Simulation summary

According to G0W0 from r²SCAN, HgZnAsO4 (P-1, No. 2) (start: r²SCAN) has a least direct gap by G0W0 from r2SCAN of 4.68 eV and an excess of the least direct gap over the band gap by G0W0 from r2SCAN of 0.26 eV.
According to PBEsol, Hf3TaC4 (R-3m, No. 166) has a ratio of the highest to the lowest resistivity by direction of 1.07, a phonon-limited resistivity at 300 K along the best direction of 18.14 μΩ cm and a resistivity at 300 K of a square wire 8 nm wide of 39.7 μΩ cm.